FePtNi, (100) film, about 8 Å thick (on the ordered crystal's own axes), with Pd for the outermost Fe / DFT-PBEsol / WF: 5.3 eV
PdAuSnSb (#156), (11-20) face, 8.4 Å film / DFT (r2SCAN) / WF: 4.7 eV
HfRhNiZn (#119), (100) face, 8.1 Å film / DFT (r2SCAN) / WF: 4.3 eV
CaCu4Zn4, slab cut parallel to the (101) plane, about 11 Å thick (on the ordered crystal's own axes) / DFT-PBEsol / WF: 4.2 eV
Zr2Co2Al (#71), (010) face, 10.4 Å film / HISS / WF: 3.8 eV
RhSn4 (#142), (001) face, 5.8 Å film / hybrid DFT (HSE06) / WF: 4.3 eV
ScZn2Ga2 (I4/mmm), (100) surface, 5.9 Å film / DFT (LDA) / WF: 4.5 eV
Mg3Hf2 (R-3m), (11-20) surface, 6.3 Å film / DFT (r2SCAN) / WF: 3.3 eV